Simulation summary

When the (011) surface of Y11Fe12C18 (Pmm2) is calculated with r2SCAN, the surface energy γ is 1.59 J/m². We ran r2SCAN on BaFe$_2$Sb$_2$ (#139) and found that its total magnetic moment per atom is 0.00 μB/atom.